Simulation summary

Within HSE06+SOC, holes in the valence band of AlInCaF<sub>6</sub> [P312] is found to have a maximum PF/τ at 300 K of 11 ×10¹⁰ W/(m K² s), a maximum PF/τ at 600 K of 22 ×10¹⁰ W/(m K² s) and a maximum PF/τ at 900 K of 24 ×10¹⁰ W/(m K² s).
Within r²SCAN+U, RhCo<sub>5</sub>O<sub>8</sub> [R-3m] is found to have a c<sub>V</sub>(298 K) of 0.467 kJ/(kg K).